DFT results

NbVMo4 in Cmmm / HSE / volume: 15.3 Å³/atom